{"formula": "H_O in a-InGaZnO4 (cooling rate 270 K/ps)", "case": "avg. over sites", "xc": "HISS", "remark": "a learned potential made the glass; not checked against measurements; leaves out levels buried in the valence band, so may be too shallow; some of its traps are shallow in r2SCAN, and may ionise in a larger cell", "occupied defect-state KS energy minus CBM energy, charge -1 [eV]": -1.37}